LDA run on InB2AlN4 (space group P-4m2, tetragonal) finished: calculated band gap Eg = 1.96 eV